Cr2Rh2N (R-3m, No. 166)
functional: r²SCAN
volume: 11.5 Å³ per atom

LaTbS3 (Pnma, No. 62)
functional: r²SCAN
volume: 23.6 Å³ per atom

Hf2VAl3 (P6_3/mmc, No. 194)
functional: r²SCAN
volume: 17.4 Å³ per atom

Zr2Pd2SnGe (Pm)
functional: r²SCAN
volume: 20.3 Å³ per atom

C9H21P (P-1, No. 2)
functional: r2SCAN+rVV10
mean Bader basin volume (C): 9.5 Å³
mean Bader basin volume (H): 6.8 Å³
mean Bader basin volume (P): 18.1 Å³

Y3RuSi2 (Pnma, No. 62)
functional: r²SCAN
formation energy: -0.75 eV per atom

ScCu (Pnma, No. 62)
functional: r²SCAN
permittivity at 633 nm (ε1): -4.3
permittivity at 633 nm (ε2): 12

Sc4GeBiSe2 (P2/m)
functional: r²SCAN
quadrupole coupling size (Bi): 42.7 MHz
highest NQR line (Bi): 6.66 MHz

C12H10O2 (P-1)
functional: r2SCAN+rVV10
electron mass (at 17° from [111]): 1.9 m_e
electron mass (at 15° from a): 2.8 m_e
electron mass (at 26° from [110]): 10 m_e

Sr3Ga3Ge2SbO14 (P321)
functional: r2SCAN with spin–orbit coupling
r2SCAN gap with the coupling: 3.91 eV

C6H20CuNiO16 (P-1)
functional: r2SCAN+U+rVV10
log moment slope with log volume: 0.02
hydrostatic bulk modulus: 24.6 GPa

CrSn3Se6 (R3, No. 146)
functional: r2SCAN+rVV10
states at Fermi level with spin-orbit coupling: 0.35 per eV per atom